Computed values

1. anatase-type IrO₂(110), film thickness 4.1 Å: LDA work function 5.37 eV
2. galena (PbS), (110) slab, film thickness 6.4 Å: r2SCAN work function 4.36 eV; vs measured: PbS (Fm-3m): work function 4.8 eV